Simulation summary

We ran r²SCAN on Pd on Si's site in Si2CN4 [Aea2] (remark: this charge state isn't settled) and found that its Q_Bader(Pd), q = +2 is 1.19 e.
When a Pd-for-Zn substitution in MgZnO2 [Pmc2_1, No. 26] (ordered alloy) is calculated with r²SCAN, the Q_Bader(Pd), q = +2 is 1.33 e, the Q_Bader(Pd), q = +1 is 1.12 e, the Q_Bader(Pd), q = 0 is 0.86 e and the Q_Bader(Pd), q = -1 is 0.39 e.
When the Pd interstitial in InAl3P4 [P-43m, No. 215] (ordered alloy) is calculated with r²SCAN, the Q_Bader(Pd), q = +1 is -0.29 e and the Q_Bader(Pd), q = 0 is -0.39 e.